First-principles data

formula  space group  theory  enthalpy of formation [eV/atom]
Sr3Mg2Eu2P6  #55  PBE+U  -0.90
ordered Ge0.4Si0.6  #160  GGA-PBE  0.02